Calculations on the (11-20) surface of MgCu2Se2 (R-3m) (11.7 Å film) with r2SCAN+D3(BJ)-ATM yield an electron affinity of 3.98 eV.
Calculations on MgLi2SiS4 (I-42m) with optB88-vdW yield a mean electron mass of 0.32 electron masses.
Calculations on a neutral vacancy on the Ir sublattice (site 1 of 2) in Mo12Ir2PtAl (Pmm2, orthorhombic) (32-atom cell) with HSE06 yield a density of states within about 0.4 eV of the Fermi level of 0.667 states/eV per atom.
With r2SCAN+D3(BJ)-ATM, we obtain for HfP2O6F2 (P-3m1) an energy of formation of -3.00 eV per atom.